Simulation summary

- a free-standing (001) film of 6 cation layers cut from polar orthorhombic (Pca21) ZrO2, polar axis c, 1×2 cell, with 2 × (OH⁻ added on the positive face and H⁺ added on the negative face), doped with 1 Al for Zr and 1 interstitial H per 53 Å² cell, dopants in the outermost cation layer at the polarization's negative face: LDA on r2SCAN+rVV10 geometries (remark: not checked against measurements; sensitive to the arrangement of H) change in vacuum-level offset upon doping (positive-polarization face minus negative-polarization face) -1.37 eV
- slab model of the orthorhombic Pca21 HfO₂ (001) surface (free-standing, 6 cation layers), polar axis c, 1×2 cell, with 2 × (OH⁻ added on the positive face and H⁺ added on the negative face), doped with 1 Ti for Hf per 52 Å² cell, dopants in the middle layers: r2SCAN on r2SCAN+rVV10 geometries (remark: not checked against measurements; sensitive to the arrangement of H; its sign can depend on which middle layer the dopants took) change in vacuum-level offset upon doping (positive-polarization face minus negative-polarization face) 0.00 eV